DFT results

| crystal | space group | case | functional | remark | result |
|---|---|---|---|---|---|
| monoclinic hafnium oxide | P2$_1$/c, No. 14 | pair made of carbon replacing oxygen and fluorine replacing oxygen (C$_{\mathrm{O}}$–F$_{\mathrm{O}}$), charge 0, spin 1/2, on the O site with 4 Hf at a mean 2.20 Å and the O site with 3 Hf at a mean 2.08 Å, about C1 symmetry, nucleus: O with 4 Hf at 2.13 to 2.27 Å, 2.75 Å from the atom with the most spin | DD-PBE0 on HSE06 geometries | this charge is never the stable one; the sign means little, as η is near 1 | ¹⁷O nuclear quadrupole coupling e²Qq/h -0.65 MHz |
| α-quartz SiO2 | P3221 | Au on Si's site, charge 0, spin 1/2, about C1 symmetry, nucleus: O with 2 Si at 1.61 to 1.62 Å, 6.05 Å from the atom with the most spin | r2SCAN on HSE06 geometries | - | ¹⁷O nuclear quadrupole coupling e²Qq/h -4.53 MHz; Voronoi spin population of the atom 0.032 electrons |
| IGZO (InGaZnO$_4$) | P2/m, No. 10 | pair made of tungsten replacing indium and a gallium vacancy (W$_{\mathrm{In}}$–V$_{\mathrm{Ga}}$), Ga and Zn ordered in rows, charge +1, spin 1/2, on the In site with 6 O at a mean 2.19 Å, about C1 symmetry, nucleus: O with 2 Zn at 1.96 to 1.97 Å and 1 Ga at 2.15 Å, with the most spin | r2SCAN on HSE06 geometries | not fully relaxed | ¹⁷O nuclear quadrupole coupling e²Qq/h -12.1 MHz; Voronoi spin population of the atom 0.767 electrons |